Computed values

According to PBEsol, Cr2TiW2N5 (chromium titanium tungsten nitride) (P3m1) has a lattice constant a of 2.797 Å, a lattice constant c of 13.49 Å, a density of 10.71 g/cm³, a mean distance to the nearest neighbour of 2.085 Å, a shortest distance from Ti to its first shell of neighbours of 2.126 Å and a longest distance from Ti to its first shell of neighbours of 2.165 Å.

According to PBEsol, MnCoGe (manganese cobalt germanide) (I4mm) has a formation energy of -0.04 eV/atom.